Calculated properties

Within PBEsol, orthorhombic Ce₂O₂Cl₅ (space group Cmmm, orthorhombic) is found to have a formation energy of -2.14 eV/atom.
Within HSE06+D3, triclinic C₁₁H₈BrN₃O (space group P-1, triclinic) (under 4 GPa) is found to have a computed band gap of 2.94 eV.
Within PBEsol, tetragonal W₈Zn intermetallic (space group I4/mmm, tetragonal) is found to have a density of 18.25 g/cm³, a mean distance to the nearest neighbour of 2.702 Å, a lattice constant a of 9.438 Å, a lattice constant c of 3.137 Å and a mean distance from the W site to its 14 nearest neighbours of 2.902 Å.
Within AM05, monoclinic K₄Pt₂Te₃Se (space group Cm, monoclinic) (+0.8% (100) biaxial strain) (remark: doubtful) is found to have an electron effective mass of 0.40 m_e.
trigonal indium gallium aluminum nitride (InGaAl₂N₄) (space group P3m1, trigonal) was studied in HSE06, where its computed smallest direct gap equals 2.349 eV.
monoclinic CaGe₄O₉ (space group C2, monoclinic) was studied in PBEsol, where its electron effective mass equals 0.35 m_e.
rhombohedral NaLiGeTeO₆ (space group R3, rhombohedral) (+1% (0001) biaxial strain) was studied in HSE06, where its volume equals 12.0 Å³/atom.
rhombohedral hafnium niobium tungsten carbide (Hf₂Nb₂WC₅) (space group R3m, rhombohedral) (under 1.5 GPa) was studied in r2SCAN, where its change in volume equals -0.498 %.
tetragonal Pt₃HgIn₂ intermetallic (space group P4/mmm, tetragonal) was studied in r2SCAN, where its lattice constant a equals 3.063 Å, its lattice constant c equals 11.37 Å, its density equals 15.81 g/cm³, its mean distance to the nearest neighbour equals 2.843 Å, its shortest distance from Pt to its first shell of neighbours equals 2.808 Å and its longest distance from Pt to its first shell of neighbours equals 3.063 Å.
Within PBEsol, TiAsO4F (space group C2/m) (on the lattice of HfAsO4F) (remark: doubtful) is found to have an electron effective mass of 3.72 m_e.
tetragonal rubidium silver carbide (RbAgC₂) (space group P4₂/mmc, tetragonal) was studied in HSE06, where its onset of strong absorption (10 per μm) equals 4.195 eV, its reflectance at 589 nm equals 7.694 %, its refractive index at 589 nm equals 1.768, its extinction coefficient at 589 nm equals 0.000, its refractive index at 193 nm equals 1.403 and its extinction coefficient at 193 nm equals 0.547.
Within rev-vdW-DF2, rhombohedral rhodium telluride (Rh₃Te₄) (space group R-3m, rhombohedral) is found to have a computed band gap of 0.00 eV. When Rh3Te4 (Cr3S4 type, C2/m) is measured, the band gap is 0 eV (metallic, no gap).